Computed values

formula & symmetry & case & functional & result \\
\hline
Rh5CuGa4 & P4/mmm & - & PET-OMat-S (machine-learned potential) & cell volume per atom 14 Å³ per atom \\
Y4Ag4Se3STe4 & Pm & - & HSE06 hybrid DFT & a-axis lattice constant 7.973 Å; lattice constant b 4.591 Å; unit-cell edge length c 12.06 Å; ρ_calc 6.044 g cm⁻³; mean nearest-neighbour (NN) spacing 2.807 Å; β angle of the conventional unit cell 102.8 ° \\
Mg2SnSiN4 & I-42m & pressurized to 1.5 GPa & TPSS & computed energy band gap 1.3 eV \\
YRu2Hg3 & P6/mmm & in the YRu2Zn3 lattice & r2SCAN meta-GGA & c13 259.1 GPa; c33 599.2 GPa; c44 115.8 GPa; maximum local spin moment 0.773 Bohr magnetons; Poisson's ratio νH in the Hill approximation 0.375; polycrystalline longitudinal sound velocity 5.518 km/s \\